Computed values

B2GP-PLYP-D3(BJ)//ωB97X-D3(BJ) predicts that the gas-phase dissociative electron attachment e⁻ + Fe(CO)4(NCMe) → Fe(CO)3(NCMe)⁻ (rearranged) + CO (NCMe: acetonitrile) (remark: not checked against measurements; the double hybrid and the other functionals disagree; spin-contaminated) has a 0 K thermochemical limit for the reaction of 1.72 eV.